First-principles data

1. CaIrGe2 (space group #71): r2SCAN meta-GGA electric field gradient (EFG) Vzz at iridium nuclei -22.0 ×10²¹ V/m², asymmetry parameter η of the Ir EFG tensor 0.45, unsigned quadrupole coupling constant (QCC) of Ir 435 MHz, position of the highest-frequency peak in the iridium NQR spectrum 225 MHz
2. Na2HgO2 (space group I4/mmm), Hg on Na's site, in the growth that favours it most: r2SCAN with HSE06 band edges defect formation energy ΔHD,q (q = +1, EF = EV) -0.89 eV
3. Ti4CoNi (space group #123): r2SCAN meta-GGA number of electrons outside the atoms per formula unit 0.38
4. LuAl3C3 (space group #194), holes: HSE06 with spin–orbit coupling thermopower at 600 K for a doping level of 1e+21 cm⁻³ 62 μV/K
5. ScWN3 (space group #11), tungsten-on-scandium antisite, Δμ from equilibrium with the host's decomposition products: r2SCAN with HSE06 band edges defect formation energy at mid-gap 0.15 eV
6. Cd3BeS4 (space group #121): r2SCAN meta-GGA temperature derivative of thermal pressure in the a direction at 300 K 1.3 MPa/K, thermal pressure coefficient along the b axis at 300 K 1.3 MPa/K, thermal pressure slope ∂Pth/∂T along c at 300 K 1.2 MPa/K
7. Rb3Ir2H9 (space group #194): r2SCAN meta-GGA electric field gradient (EFG) Vzz at iridium nuclei -21.4 ×10²¹ V/m², asymmetry parameter η of the Ir EFG tensor 0.00, unsigned quadrupole coupling constant (QCC) of Ir 422 MHz, position of the highest-frequency peak in the iridium NQR spectrum 211 MHz
8. Co6CuP4 (space group #187): r2SCAN with spin–orbit coupling magnetic anisotropy energy density -0.024 MJ/m³, magneto-crystalline anisotropy energy E_MCA -0.0060 meV per magnetic atom
9. NpI2Br2 (space group #10): r2SCAN+rVV10 shifted to the HSE06 gap direct absorption coefficient at 589 nm 6.3 per μm
10. Cu2HfTe2S (space group #12), interstitial hydrogen: HSE06 hybrid DFT ε(+/0) − Ev 0.21 eV, Ec − ε(+/0) 0.19 eV, ε(0/−) − Ev 0.36 eV, Ec − ε(0/−) 0.04 eV
11. alpha-BaCaAlF7, mobile electrons: r2SCAN with spin–orbit coupling thermopower at 600 K for a doping level of 1e+18 cm⁻³ -503 μV/K, thermopower at 600 K for a doping level of 1e+19 cm⁻³ -307 μV/K, thermopower at 600 K for a doping level of 1e+20 cm⁻³ -130 μV/K
12. K4EuP2S8 (space group #72): r2SCAN with spin–orbit coupling Eu orbital moment for magnetization along the b axis -0.040 Bohr magnetons, orbital moment per Eu atom (M ∥ c) -0.040 Bohr magnetons
13. Ni2AuSi4 (space group #166): r2SCAN meta-GGA electric field gradient (EFG) Vzz at gold nuclei -29.0 ×10²¹ V/m², asymmetry parameter η of the Au EFG tensor 0.00
14. LaAgSeS (space group #166): r2SCAN+rVV10 and r2SCAN effective mass of the hole polaron 1.9 m0
15. MgMnPd2 (space group #123): r2SCAN with spin–orbit coupling orbital moment per Mn atom (M ∥ c) 0.008 Bohr magnetons, m_orb(Mn) for M ∥ [1 −1 0] 0.010 Bohr magnetons
16. BaPd(PO4)2 (space group #12), calculated at 300 K: r2SCAN meta-GGA κph 2.8 W m⁻¹ K⁻¹, monoisotopic lattice thermal conductivity 2.8 W m⁻¹ K⁻¹, lattice thermal conductivity κL for 100 nm grains 2.3 W m⁻¹ K⁻¹, lattice thermal diffusivity 1.3 mm²/s, heat-capacity-weighted anharmonic phonon linewidth as a percentage of frequency 2.8
17. Ag2SnTe2Se (space group Cmc21): r2SCAN+rVV10 per-axis rms displacement of Ag atoms from equilibrium at 0 K 0.057 angstrom, per-axis rms displacement of Sn atoms from equilibrium at 0 K 0.043 angstrom, per-axis rms displacement of Te atoms from equilibrium at 0 K 0.046 angstrom, per-axis rms displacement of Se atoms from equilibrium at 0 K 0.048 angstrom
18. VF3 (space group P21/c): r2SCAN with spin–orbit coupling magnetic anisotropy energy density 0.060 MJ/m³, magneto-crystalline anisotropy energy E_MCA 0.019 meV per magnetic atom
19. W3Ru3Ir2 (space group #47), 193Ir nuclear gamma resonance (NGR) spectrum: r2SCAN meta-GGA quadrupolar splitting for Ir 0.13 mm/s, electric field gradient (EFG) Vzz at iridium nuclei 0.85 ×10²¹ V/m², asymmetry parameter η of the Ir EFG tensor 0.36
20. MnCo8 (space group I4/mmm): r2SCAN with spin–orbit coupling orbital moment per Mn atom (M ∥ c) 0.016 Bohr magnetons, Mn orbital moment for magnetization along the a axis 0.020 Bohr magnetons
21. SrN (space group #12), calculated at 300 K: r2SCAN meta-GGA median MFP of heat-carrying phonons 24 nm, median relaxation time of heat-carrying phonons 9.8 ps
22. Pd2AuAl3 (space group #123), 197Au nuclear gamma resonance (NGR) spectrum: r2SCAN meta-GGA quadrupolar splitting for Au -0.40 mm/s, electric field gradient (EFG) Vzz at gold nuclei -3.80 ×10²¹ V/m², asymmetry parameter η of the Au EFG tensor 0.00
23. rhombohedral LaAlO3, silicon-hydrogen pair (Si_Al–H_i): r2SCAN meta-GGA E_bind ((Si_Al-H_i) (q = 0) formed from Si_Al (q = +1) + H_i (q = -1), energy cost of separating the pair) 0.14 eV
24. SrYAgSe3 (space group #63): r2SCAN+rVV10 and r2SCAN effective mass of the hole polaron 1.0 m0
25. Li2Pt3B (space group #212): r2SCAN meta-GGA electric field gradient (EFG) Vzz at platinum nuclei -28.3 ×10²¹ V/m², asymmetry parameter η of the Pt EFG tensor 0.50
26. Lu2MoO6 (space group #15): r2SCAN with spin–orbit coupling intrinsic Seebeck coefficient at 900 K with DOS scattering 1038 μV/K
27. Y5ScN6 (space group #12), missing nitrogen atom, Wyckoff position 8j (0.24, 0.34, 0.75): DD-RSH-CAM ε(3+/2+) − Ev 0.35 eV, Ec − ε(3+/2+) 0.72 eV
28. La4Ni3Pt (space group #25): r2SCAN meta-GGA electric field gradient (EFG) Vzz at platinum nuclei 20.4 ×10²¹ V/m², asymmetry parameter η of the Pt EFG tensor 0.03
29. α-cristobalite-type SiO2(111)–W(110) interface: r2SCAN+rVV10 (remark: this method failed a lab check: a work of adhesion's change between two substrates) interface separation energy 0.54 J m⁻², metal–substrate work of adhesion Wa (not exceeding 2σ_metal) 0.54 J m⁻², Young's contact angle 149 degrees
30. Cd5OS4 (space group #119), holes: HSE06 with spin–orbit coupling thermopower at 900 K for a doping level of 1e+18 cm⁻³ 749 μV/K, thermopower at 900 K for a doping level of 1e+19 cm⁻³ 550 μV/K, thermopower at 900 K for a doping level of 1e+20 cm⁻³ 354 μV/K, thermopower at 900 K for a doping level of 1e+21 cm⁻³ 169 μV/K
31. LaAu2Al5 (space group #71): r2SCAN meta-GGA unsigned quadrupole coupling constant (QCC) of Au 15.9 MHz, position of the highest-frequency peak in the gold NQR spectrum 8.20 MHz
32. Ca4Al6O12Te (space group #217), calculated at 300 K: r2SCAN meta-GGA four-phonon percentage of the total scattering rate of heat-carrying phonons 26